First-principles data

amorphous indium-gallium oxide (1:5 In:Ga), Ga atom (bonded to 4 O; 2.43 Å from the defect) at interstitial H (charge +1; as a hydroxyl; nearest metals Ga at 2.4 Å, Ga at 2.6 Å, In at 2.7 Å, Ga at 2.9 Å and Ga at 3.6 Å) / r²SCAN (remark: such values missed their lab check; a learned potential made the glass) / C_Q (e²qQ/h) of ⁷¹Ga: -21.6 MHz / EFG asymmetry parameter η: 0.19